Calculated properties

crystal	symmetry	case	method	remark	result	experiment
ZrTiN	C2/m, #12	neutral N monovacancy, 36-atom cell, from the pure elements	PBEsol	-	formation energy 4.51 eV	-
SnSeTe	Pnma, #62	(010) surface plane, 8.0 Å film	rMGGAC	-	electron affinity 4.45 eV	-
Cu3Au-type TiIr3	-	W substitutional on Ti, 1 in 8	HSE06	-	density of states within about 0.4 eV of the Fermi level 0.443 states/eV per atom	-
Pb3S2Br2	C2/m, #12	-	HSE06	-	volume 33.9 Å³ per atom	-
V2W7	P-3m1, #164	-	HSEsol	-	density of states within about 0.2 eV of the Fermi level 0.340 states/eV per atom	-
Mo4Ni3	P6/mmm, #191	-	BEEF-vdW	-	bulk modulus 235 GPa	-
MnAl5	P21/m, #11	-	v2-sregTM	-	density of states within about 0.4 eV of the Fermi level 0.534 states/eV per atom	-
Fe4ZnGa	C2/m, #12	(100) surface plane, 10.5 Å film	HSE06	-	calculated band gap 0.00 eV	-
lithium chloride	P63/mmc, #194	-	PBEsol	-	calculated widest gap near the Fermi level 6.328 eV; calculated gap between filled and empty levels 6.328 eV	LiCl (phase not stated): band gap 9.4 eV (minimum gap)
Ru4Pt3	I4/mmm, #139	-	r2SCAN	-	volume 14.3 Å³ per atom	-
ZrTi3N	Pm-3m, #221	neutral Ti monovacancy, 40-atom cell, from the pure elements	r2SCAN+D3(BJ)	doubtful	formation energy 3.59 eV	-
Ti4AuIn3	P4/mmm, #123	(110) surface plane, 8.3 Å film	LDA	-	density of states within about 0.2 eV of the Fermi level 1.354 states/eV per atom	-
chalcopyrite AISe	I-42d, #122	Ir substitutional on Ag, 1 in 8	PET-OMat-S+D3(BJ) (machine-learned potential)	-	substitution energy 2.39 eV	-
Nb3B4	C2/m	Cl substituting for B (9-fold site), 1 in 20	PET-MAD-S 1.6 (machine-learned potential)	-	substitution energy 4.64 eV	-
Ga3AlP2Sb2	Pm, #6	-	GW (G0W0 from r2SCAN)	-	calculated widest gap near the Fermi level 0.524 eV; calculated gap between filled and empty levels 0.524 eV	-
SrAu4Sn	F-43m, #216	neutral Sn antisite on the Au site, 24-atom cell, from the pure elements	rev-vdW-DF2	doubtful: it includes the strain energy of another functional's geometry	formation energy 0.46 eV	-